| compound | space group | system | theory | remark | net magnetic moment μ [μ_B/atom] | experiment |
|---|---|---|---|---|---|---|
| MgMnSe₂ | P4̄m2, tetragonal | at 6 gigapascals | PBEsol+SOC | - | 1.25 | - |
| Mn2Rh3Sb | P-3m1 | - | mBEEF | - | 1.66 | - |
| PrMnSi | P4/nmm, tetragonal | - | GGA-PBEsol | - | 1.30 | - |
| Ca₂MnSbO₆ | C2/m, monoclinic | +2.4% [001]/[010] shear strain | AK13 | not the ground state | 0.40 | - |
| Ba₃Cr₂O₈ | R3̄m, rhombohedral | - | r²SCAN | - | 0.15 | - |
| IrNi₄Ag₃ | P3m1, trigonal | - | GGA-PBEsol | - | 0.36 | - |
| MoCo₅Si₄ | P4/mmm, tetragonal | - | rev-vdW-DF2 | - | 0.21 | - |
| ZrCo5 | F-43m | -3.6% uniaxial strain along [111], other dimensions held | GGA-PBEsol | - | 1.04 | - |
| TaCo | Pm-3m | -2% biaxial strain in the (001) plane | SOGGA | not the ground state | 0.54 | - |
| TiMnPtTl | F4̄3m, cubic | - | WC | doubtful | 0.69 | - |
| Co | Fm3̄m, cubic | ↑↑↓↓ spin order | WC | - | 0.00 | Co (fcc, Fm-3m): saturation moment per atom 1.7 μB (bulk phase value) |
| Co2AlSi | Fm-3m | spins alternating (110) planes | GGA-PBEsol | - | 0.00 | - |